Mn4OF6 (P4_2/nmc), (100) surface, 2 F termination above 2 Mn, from the bulk band edges by r²SCAN+U => electron affinity 2.39 eV
AgC2S2O6F6 (P-1) by r²SCAN+rVV10 => formation energy -1.38 eV/atom
Sr2ZnP2 (Cmc21), Li on Zn's site, in the growth that favours it most by r²SCAN+rVV10 with HSE06 band edges => formation energy with Fermi level in mid gap -0.02 eV
ScBiTe3 (R3m), vacancy on the Sc sublattice, in the growth limit that most favours this defect by r²SCAN+rVV10 with HSE06 band edges (remark: further charges may be stable) => formation energy with Fermi level at valence band top (charge +2) 1.88 eV, formation energy with Fermi level at valence band top (charge +1) 1.46 eV, formation energy with Fermi level at valence band top (charge -3) 1.97 eV
YSi0.233Ga0.767 (Cmcm), random substitutional alloy by DFT (r2SCAN) => mean sizes of spin moments in atomic spheres (Y) 0.11 μB
Zn4TeSe3 (P-43m), N-on-Te substitution by hybrid DFT (HSE06) => transition level above valence band (0/-1) 0.10 eV, transition level below conduction band (0/-1) 2.03 eV
Ti0.875Zr0.125O2 (Pbca), random alloy by hybrid DFT (HSE06) => calculated band gap with spin-orbit coupling 3.99 eV, calculated gap bowing 0.72 eV
PdBa2Si (R3m) by r²SCAN+rVV10 => exfoliation energy 32.3 meV/Å², exfoliation energy 136 meV/atom, layer work function 2.64 eV, layer thickness between outermost nuclei 4.02 Å, layer strain when freed 1.9 %
HgMg3Se4 (P-43m), vacancy on the Mg sublattice, in the growth limit that most favours this defect by r²SCAN+rVV10 with HSE06 band edges => formation energy with Fermi level at valence band top (charge -2) 4.56 eV
MoWSe4 (P-6m2), Se diffusing interstitially, path: the easiest by HSE06 on a learned potential's paths => migration barrier 0.32 eV
brownmillerite In2Ba2O5, vacancy on the O sublattice, 8c position, (x, y, z) = (0.01, 0.75, 0.25), growth chemical potentials minimizing the defect's E_form by r²SCAN with HSE06 band edges (remark: further charges may be stable) => formation energy with Fermi level at valence band top (charge +2) -2.55 eV, formation energy with Fermi level at valence band top (charge +1) -0.81 eV
PtOF2 (Pca2_1), N-on-O substitution by DD-RSH-CAM => transition level above valence band (+1/0) 0.22 eV, transition level below conduction band (+1/0) 3.39 eV
GaN, Na migration by the interstitial mechanism, wurtzite, charge +1 by CCSD(T) embedded in RPA+ (remark: this method missed its lab check) => migration barrier (along [0 0 1]) 2.58 eV
double perovskite PtMgLa2O6 by DFT (r2SCAN) => energy above hull 0.0 meV/atom, cohesive energy 5.98 eV/atom, density 7.89 g/cm³, formation energy with spin-orbit coupling -2.763 eV/atom
arsenopyrite-type RuSbTe (P2_1/c), (010) surface, SbTe termination above 2 Ru by DFT (r2SCAN) => outer atoms move out from slab middle (Te) 0.07 Å, outer atoms move out from slab middle (Sb) -0.04 Å
Ti2Ga0.5Sn0.5C (P6_3/mmc), random substitutional alloy by DFT (r2SCAN) => mixing energy -22.3 meV/atom, interaction parameter -0.358 eV per shared site, density 5.90 g/cm³, volume above Vegard's law -0.1 %